product complex of the gas-phase reaction CoCp(CO)2 + SiH(OSiH3)3 → CoH(CO)2 + Si(OSiH3)3(cyclo[CHCHCHCHCH]), singlet; second reactant: a molecular model of a hydride; surface modeled: silica / ωB97X-D3(BJ) / scissile Co–C bond distance 2.01 Å / Co–C Mayer BO (bond cleaved in the reaction) 2.48 / scissile Si–H bond distance 2.68 Å / Si–H Mayer BO (bond cleaved in the reaction) 0.03 / cobalt–hydrogen distance for the bond that the reaction forms 1.49 Å / Co-H MBO (bond formed on reaction) 0.66
transition state for the protolysis reaction Co(CH2CHCH2)(CO)3 + HN(CH3)2 → Co(N(CH3)2)(CO)3 + CH3CHCH2 in the gas phase, triplet path / ωB97X-D3(BJ) / Co-C distance (breaking bond) 2.70 Å / Co–C Mayer BO (bond being broken) 0.39 / H-N distance (breaking bond) 1.31 Å / H–N Mayer BO (bond being broken) 0.36 / Co···N separation in the nascent bond 2.01 Å / forming-bond Co-N Mayer BO 0.52
gaseous Co(CO)(NO)(thf), name: carbonyl(nitrosyl)(tetrahydrofuran)cobalt / ωB97X-D3(BJ) / Co–C distance (center to ligand) 1.792 Å / Co–N separation 1.716 Å / Co–O distance (center to ligand) 2.025 Å / θ_C-Co-N 123 deg / θ_C-Co-O 109 deg / θ_N-Co-O 128 deg
metathesis reaction Co(CH2CHCH2)(CO)3 + Al(C2H5)3 → Co(C2H5)(CO)3 + Al(CH2CHCH2)(C2H5)2 in the gas phase / ωB97X-D3(BJ) / Co-C distance (new bond, first product) 1.95 Å / Mayer bond order (MBO) of the newly formed Co–C bond in the first product 0.90 / charge on Co in the first product from Hirshfeld population analysis -0.03 e / distance between the newly bonded Al and C atoms in the second product 2.00 Å / Mayer bond index for the Al-C bond formed in the second product 1.52 / Al Hirshfeld charge (product 2) 0.48 e